Task: estimate the r²SCAN result for the O_S-Ti_Mo associate in molybdenite (MoS2) (P6_3/mmc) (2H phase, at the experimental lattice parameters, q = 0) (remark: such values missed their lab check, which had only other elements).
Answer: initial-state contribution to the S 2p XPS binding-energy shift from the pristine crystal, averaged over 2 atoms 4.0 Å from the defect centre -0.12 eV and initial-state Mo 3d core-level shift ΔE_B with respect to the perfect crystal for the atom at 4.1 Å from the defect centre -0.12 eV